With hybrid DFT (HSE06), we obtain for Mg on Zn's site next to a vacancy of Zn in wurtzite ZnO (P63mc) (charge -1, spin 1/2, about Cs symmetry, nucleus: Zn with 4 O at 1.96 to 1.99 Å, 3.56 Å from the atom with the most spin, mean of 2 alike) (remark: the isotropic part lacks core polarization) an isotropic hyperfine coupling constant of ⁶⁷Zn of -0.97 MHz and a ⁶⁷Zn dipolar hyperfine coupling T (A∥ = a_iso + 2T) of 0.08 MHz.